| Compound | Symmetry | Case | Method | Remark | Result |
|---|---|---|---|---|---|
| amorphous In-Ga-Zn-O (In:Ga:Zn = 2:3:1) | - | O atom (bonded to 1 In and 2 Ga; 3.67 Å from the defect) at interstitial H (charge -1; as a hydroxyl; nearest metals Ga at 2.4 Å, Ga at 2.8 Å, Zn at 2.8 Å, In at 2.9 Å and In at 3.1 Å) | r2SCAN | not checked against measurements; a learned potential made the glass; it may ionize in a larger cell; metals trap two of the electrons, and in HSE06 such forms are almost never as stable as charge +1; includes a lasting rearrangement of the glass; without the cell's charged background, about 0.2 eV higher per unit of positive charge; with the core hole its sign may differ | initial-state O 1s core-level binding energy shift relative to the O average in the defect-free film 0.70 eV; O 1s binding energy shift without final-state effects, relative to the same atom in the absence of the defect 0.13 eV |
| reaction Cu(dmap)2* → Cu(dmap)* + dmap* on Al-terminated θ-CuAl2(001) precovered with 5.5 C2H5 per nm² | - | 1.83 nm² cell, dmap: 1-dimethylamino-2-propoxide | RPBE//rev-vdW-DF2 | the surface itself rearranges; the layer rearranges into a higher form than its reference, and a lower one may exist; an adsorbed state may be short-lived; it may split as it lands; the reactant is unbound in this method, so this means little | transition-state energy relative to the adsorbed reactant 0.53 eV |
| VN | P6̄m2 | vacancy-mediated migration of Zr, on V's site, paired with a vacancy of V | optB86b-vdW on r2SCAN geometries | the same calculation in r2SCAN missed its lab check; a structure wasn't relaxed in its final electronic state | activation energy of diffusion at a fixed vacancy concentration 1.92 eV |
| w-AlN | - | Ga atom occupying an Al lattice site next to a Si atom occupying an Al lattice site, charge +1 | r2SCAN | such values missed their lab check | N 1s initial-state CLS (binding-energy scale, perfect-crystal reference) of one atom at a distance of 3.4 Å from the defect centre 0.43 eV |
| ordered Mg₀.₂₅Zn₀.₇₅Se | P4̄3m | Ag atom occupying a Mg lattice site, an ordered alloy | DD-RSH-CAM | this method missed its lab check on levels | emission bandwidth at 300 K for electron capture by a center of charge 0 0.28 eV |
| a single Rh adatom at a B step (with a triangular microfacet) of Au(111) | - | - | transition-state theory on r2SCAN+rVV10 | this method missed its lab check on barriers; the adatom is metastable, as it's lower once it enters or rearranges the surface; functionals disagree on its spin | hopping rate per path along the step edge, at its foot, at 25 °C 12000 s⁻¹; hopping rate per path along the step edge, at its foot, at 100 °C 570000 s⁻¹; hopping rate per path along the step edge, at its foot, at 250 °C 4.5e+07 s⁻¹; hopping rate per path along the step edge, at its foot, at 400 °C 5.1e+08 s⁻¹ |
| aqueous Si(OH)₃-GeH₃ + NH₂O⁻ reaction (Si–Ge cleavage, SiGe cluster model) | - | 3 further explicit waters, etchant at 1 mol/L, associative path | ωB97M-V/C-PCM//B3LYP-D4 | this method missed its lab check; the change with temperature is unreliable; ωB97M-V's barriers for Ge and SiGe are far above those from measured etch rates | lg(k/s⁻¹) per bond from Eyring theory at 80 °C and c(etchant) = 1 mol/L 5.9 |
| reaction ScI3* + Si* → ScI2* + SiI* on Sc/Si-terminated ScSi(010) (axes c < a < b) | - | - | optB88-vdW//rev-vdW-DF2 | the same calculation in rev-vdW-DF2 missed its lab check; no saddle, and the path may rise further | proposed-path barrier height with the reactants adsorbed far apart as the zero of energy 1.73 eV |
| SiH₂I₂ on Si-terminated TaSi₂(101̄2) with a preadsorbed CH₃O density of 7.9 × 10¹⁴ cm⁻² | - | 1.53 nm² cell | r2SCAN+rVV10//rev-vdW-DF2 | the same calculation in rev-vdW-DF2 missed its lab check on clean surfaces; the surface itself rearranges; the layer rearranges into a lower form than its reference; an adsorbed state may be short-lived; it may split as it lands; the layer has a lower arrangement that the search missed; the search may have missed a lower arrangement of the layer; may include a further rebuilding of the surface | adsorbate binding energy (negative = attractive) -0.41 eV |
| amorphous In-Ga-Zn-O (In:Ga:Zn = 4:1:1) | - | O atom (bonded to 1 In, 1 Ga and 1 Zn; 2.65 Å from the defect) at an O vacancy (charge 0; the missing O was bonded to 2 In, 1 Ga and 1 Zn; nearest metals Zn at 1.7 Å, Ga at 2.0 Å, In at 2.4 Å, In at 2.6 Å and Ga at 3.2 Å) | HSE06 on r2SCAN geometries | such values missed their lab check; a learned potential made the glass | electric quadrupole coupling constant C_Q of the O-17 nucleus 5.93 MHz |
| Si₂H₆ on Si-terminated CoSi₂(111) pre-covered with 2.7 Cp nm⁻² | - | 1.49 nm² cell | rev-vdW-DF2 | this method missed its lab check on clean surfaces; the search may have missed a lower arrangement of the layer; the clean surface's cell may differ in width | adsorption energy relative to that on the clean surface (positive = destabilized) -0.02 eV |
| the gas-phase reaction Zr(nPr)(OMe)3 → Zr(OMe)3 + nPr | - | - | a collision-limit estimate on ωB97M(2)//PBE0-D3(BJ) | not checked against measurements | common logarithm of an upper bound on the high-pressure-limit rate constant in s⁻¹ at 400 °C -1.6 |
| transition state 3 for aqueous-phase rupture of the Si–N bond by H₃PO₄ in a Si(NH₂)₂(OH)-NHSiH₃ cluster representing silicon nitride | - | 2 further explicit waters, etchant at 1 mol/L, associative path; at this point: 2 H transfers | B3LYP-D4/C-PCM | - | Si-N bond distance (bond to the leaving group) 1.847 Å; imaginary frequency (absolute value) 670 1/cm |
| α-cristobalite SiO₂(101) with single silanols (one OH per surface Si) at 4.9 per nm² | - | reaction O-H* + SbCl3 → O-SbCl2* + HCl (first ligand exchange), 1.63 nm² cell | ωB97M-V//r2SCAN+rVV10 | not checked against measurements | binding energy before reaction (negative if bound) -0.68 eV; reaction energy from separated reactants to separated products 0.13 eV; reaction energy for the lowest-energy site found, between separated reactants and separated products -0.12 eV; E_rxn with the gaseous product still adsorbed, relative to the separated reactants -0.20 eV; energy cost of desorbing the gaseous product from the surface 0.33 eV |
| near-interfacial In DB backed by one O and two P in the Al₂O₃/InP(001) heterostructure (In-terminated substrate) | - | 0.5 Å into the InP from interface 1, the upper cation-terminated (001) face of InP against Al2O3, total charge +1, reaction: In-H → bare In + H in a nearby bond | HISS + transition-state theory with a kT/h prefactor | one path at one site in one model; the bonds that change differ from those named; not checked against measurements | log10(k_rev/s⁻¹) with zero-point energy correction at 125 °C 4.3; log10(k_rev/s⁻¹) with zero-point energy correction at 400 °C 8.1 |
| wurtzite GaN | P6₃mc | Li atom occupying a Ga lattice site next to a Zn atom occupying a Ga lattice site, charge -1, spin 1, about Cs symmetry, nucleus: N with 3 Ga at 1.91 to 1.92 Å and 1 Zn at 2.03 Å, 5.32 Å from the atom with the most spin | HSE06 | - | ¹⁴N A-tensor eigenvalue of smallest magnitude 2.69 MHz; ¹⁴N A-tensor eigenvalue of intermediate magnitude 2.72 MHz; A(¹⁴N) principal value (largest in magnitude) 8.77 MHz; core polarisation term of the ¹⁴N isotropic HFCC -1.96 MHz |
| homogeneous gas-phase protolytic reaction between PtF₆ and H₂O₂ producing Pt(OOH)F₅ and HF | - | - | ωB97X-D3(BJ) | - | distance between the Pt and F atoms of the reacting bond in the first reactant 1.82 Å; Mayer bond order of the first reactant's reacting platinum–fluorine bond 0.93; q_Hirshfeld(Pt) in the first reactant 1.05 e; second reactant's reacting H–O bond length 0.97 Å; Mayer's bond order for the reacting hydrogen-oxygen bond in the second-listed reactant 0.98 |
| HfZrO4 | Pc | W on Hf's site, polar orthorhombic phase, Hf and Zr in alternate (001) planes, charge -2, spin 1, about C1 symmetry, nucleus: Hf with 7 O at 2.06 to 2.24 Å, 3.29 Å from the atom with the most spin | HSE06 | hardly checked against measurements for such a metal; this charge is never the stable one; the isotropic part lacks core polarization | A_iso(¹⁷⁷Hf) 3.00 MHz; dipolar ¹⁷⁷Hf hyperfine coupling constant T (A∥ = a_iso + 2T) 0.34 MHz |
| polar orthorhombic HfO₂ (space group Pca2_1) with 6.25% of the cations replaced by La and 6.25% by Nb | - | (001) film at 0% biaxial strain, one quasi-random Hf28La2Nb2O64 cell, uniform polarization reversal with the polar and spacer layers swapping roles | r2SCAN+rVV10 | not checked against measurements | energy barrier to polarisation reversal, ΔEb 54.5 meV per formula unit; reaction energy of polarization switching, E_final − E_initial, without dopant rearrangement -3.2 meV per formula unit; Psp (half the switching charge along c) 52.1 μC/cm² |
| adatom of N on free-standing monolayer ZrNCl (β) | - | - | HSE06 | the same atoms are lower as another defect; not checked against measurements | defect formation energy in the neutral charge state, with the chemical potential set by N₂ gas 5.12 eV |
| gaseous C2F5I | - | name: pentafluoroiodoethane | G0W0@ωB97X-D3(BJ)//ωB97X-D3(BJ) | not checked against measurements | electron binding energy of occupied level 16, numbered downward from the highest with degenerate levels taken together 40.4 eV |
| the aqueous cleavage of the Si-Si bond of SiF3-SiH2OH (a cluster model of silicon) by HF | - | 3 further explicit waters, etchant at 1 mol/L, associative path | ωB97M-V/SMD//B3LYP-D4 | this method missed its lab check; the change with temperature is unreliable | activation free energy at 80 °C (largest rise from the reactants or any earlier minimum, on or off the pathway) 91.3 kJ/mol; lg(k/s⁻¹) per bond from Eyring theory at 80 °C and c(etchant) = 1 mol/L -0.6 |
| bixbyite Sc₂O₃ | - | F atom occupying an O lattice site next to a N atom occupying an O lattice site, charge 0, C1 symmetry, local vibrational mode: the only one, mainly a stretch of Sc-N | r2SCAN | may lie within the host's longitudinal optical band | fractional contribution of the defect's nitrogen atom to the kinetic energy of the mode 0.57; mode KE fraction on one Sc (2.03 Å from defect N) 0.04; angle of the mode eigenvector to a ⟨111⟩ axis at the defect's nitrogen atom 9 deg |
| O2 adsorbed on Ge(111), with one H on each top Ge atom | - | coverage 0.80 per nm², reacted: O2H (with H from the surface, on Ge) | rev-vdW-DF2//r2SCAN+rVV10 | not checked against measurements; other products may be lower | reactive adsorption energy from the gas (negative if exothermic) -1.66 eV |